DFT results

## CrMg<sub>6</sub>O<sub>8</sub>V (P4/mmm), neutral O vacancy defect (Va<sub>O</sub>) (next to 2 Cr and 4 Mg), 32-atom cell, from the pure elements
r²SCAN results
energy of formation: 5.9 eV

## In<sub>2</sub>N<sub>6</sub>ScY<sub>3</sub> (Pmmm)
r²SCAN results
V/N: 14 Å3/atom

## BiO<sub>6</sub>ScZn<sub>2</sub> (R3), Cu substitutional on Zn (Cu<sub>Zn</sub>) (site 2 of 2), 1 in 8
HSE06 results
remark: doubtful: it includes the strain energy of another functional's geometry
substitution energy E<sub>sub</sub>: 2.1 eV

## Ir<sub>3</sub>V (Pm-3m), Mo substitutional on vanadium (Mo<sub>V</sub>), 1 in 8
r²SCAN results
electronic density of states near the Fermi level (within about 0.4 eV): 0.596 states/eV per atom

## Ba3ScSn2O9 (P-3m1), S substituting for O (next to 2 Sn), 1 in 18
HSE06 results
electronic density of states near the Fermi level (within about 0.4 eV): 0.436 states/eV per atom

## WRuCu2Al6 (Amm2), neutral W-on-Cu antisite (14-fold site), 30-atom cell
HSE06 results
electronic density of states near the Fermi level (within about 0.4 eV): 0.299 states/eV per atom

## Ta2AuAl (P4/mmm), (110) surface, 4.0 Å film
PBEsol results
work function: 4.2 eV

## Ag<sub>6</sub>O<sub>8</sub>Te (R-3)
SOGGA results
electronic density of states near the Fermi level (within about 0.4 eV): 0.363 states/eV per atom